[r2SCAN meta-GGA] Ge₇C₉ (P3m1): formation enthalpy = 0.65 eV atom⁻¹
[OFR2] HfZr₂B₆ (P6/mmm): formation enthalpy = -1.04 eV atom⁻¹
[r2SCAN meta-GGA] NiSnSb (R-3m): formation enthalpy = -0.05 eV atom⁻¹
[PET-OMAD-S (machine-learned potential)] CaPbSSe (R3m): formation enthalpy = -1.31 eV atom⁻¹
[GGA-PBEsol] YTa₂Ge₂ (I4/mmm): formation enthalpy = -0.58 eV atom⁻¹
[GGA-PBEsol] Ca₃MgCu₂ (P4/mmm): formation enthalpy = -0.02 eV atom⁻¹
[PET-OMAD-S (machine-learned potential)] Sc₂GaN₃ (Pmmm): formation enthalpy = -1.40 eV atom⁻¹
[MACE-MPA-0 (machine-learned potential)] Ba₃Ga₃Ge₂SbO₁₄ (P321): formation enthalpy = -2.31 eV atom⁻¹
[rSCAN] LuRhH₆ (R3̄m) (remark: doubtful: it includes the strain energy of another functional's geometry): formation enthalpy = -0.40 eV atom⁻¹
[HSE06+D3(BJ)] PtZr₃SSe₇ (P3m1): formation enthalpy = -1.31 eV atom⁻¹
[r²SCAN+rVV10] Ta₂W₂Cu (I4/mmm): formation enthalpy = 0.06 eV atom⁻¹
[r2SCAN meta-GGA] In₂GaAlSb₂P₂ (P1): formation enthalpy = -0.34 eV atom⁻¹